SevenNet-l3i5 (machine-learned potential) predicts that Ba2CuO2F2 (I4/mmm) has a shear modulus (Hill average) of 35.89 GPa, a Young's modulus (Hill average) of 93.00 GPa, an elastic constant C11 of 139.7 GPa, an elastic constant C12 of 59.42 GPa, an elastic constant C13 of 42.20 GPa and an elastic constant C33 of 120.4 GPa.

MACE-MPA-0+D3(BJ) (machine-learned potential) gives monoclinic YLuCd$_2$P$_2$O$_2$ (#10) a shear modulus (Hill average) of 44.57 GPa, a Young's modulus (Hill average) of 118.4 GPa, a Poisson's ratio (Hill average) of 0.328, a longitudinal speed of sound in a polycrystal of 5.055 km/s, a transverse speed of sound in a polycrystal of 2.558 km/s and an elastic Debye temperature of 327.3 K.

MACE-MPA-0 (machine-learned potential) gives tetragonal LaScOS$_2$ (#129) a shear modulus (Hill average) of 40.22 GPa, a Young's modulus (Hill average) of 103.3 GPa, an elastic constant C11 of 142.6 GPa, an elastic constant C12 of 50.70 GPa, an elastic constant C13 of 48.91 GPa and an elastic constant C33 of 138.1 GPa.

PET-MAD-S 1.6 (machine-learned potential) predicts that tetragonal Pt$_4$Cd$_2$InGa (#123) has a shear modulus (Hill average) of 39.90 GPa, a Young's modulus (Hill average) of 109.6 GPa, an elastic constant C11 of 186.8 GPa, an elastic constant C12 of 114.8 GPa, an elastic constant C13 of 129.2 GPa and an elastic constant C33 of 176.1 GPa.

MACE-MPA-0 (machine-learned potential) gives orthorhombic MgLuCu$_2$ (#38) a shear modulus (Hill average) of 26.36 GPa, a Young's modulus (Hill average) of 69.29 GPa, an energy relative to the Fm-3m structure of 41.51 meV/atom, a Poisson's ratio (Hill average) of 0.315, a longitudinal speed of sound in a polycrystal of 3.659 km/s and a transverse speed of sound in a polycrystal of 1.903 km/s.

SevenNet-l3i5 (machine-learned potential) gives rhombohedral V$_3$Mo$_3$Sb$_2$ (#155) a shear modulus (Hill average) of 48.71 GPa, a Young's modulus (Hill average) of 134.6 GPa, an elastic constant C11 of 250.3 GPa, an elastic constant C12 of 159.4 GPa, an elastic constant C13 of 156.8 GPa and an elastic constant C33 of 255.0 GPa.

PET-OMat-S (machine-learned potential) gives Mg3ZnAl2P2N8 (P1) a shear modulus (Hill average) of 91.75 GPa, a Young's modulus (Hill average) of 231.7 GPa, a Poisson's ratio (Hill average) of 0.263, a longitudinal speed of sound in a polycrystal of 9.044 km/s, a transverse speed of sound in a polycrystal of 5.132 km/s and an elastic Debye temperature of 765.9 K.

SevenNet-0 (machine-learned potential) gives orthorhombic Ba$_4$NiTaO$_8$ (#65) a shear modulus (Hill average) of 29.75 GPa, a Young's modulus (Hill average) of 78.62 GPa, a Poisson's ratio (Hill average) of 0.322, a longitudinal speed of sound in a polycrystal of 4.131 km/s, a transverse speed of sound in a polycrystal of 2.119 km/s and an elastic Debye temperature of 278.0 K.